Computed values

Mg<sub>3</sub>SSe<sub>2</sub>(10-10) surface [P-3m1], film thickness 13.1 Å by DFT (r2SCAN) => theoretical minimum vertical band gap 1.229 eV
scandium aluminum nitride (Sc<sub>2</sub>AlN<sub>3</sub>) [Immm], (010)-oriented surface, film thickness 4.5 Å by DFT (PBE) => theoretical minimum vertical band gap 1.131 eV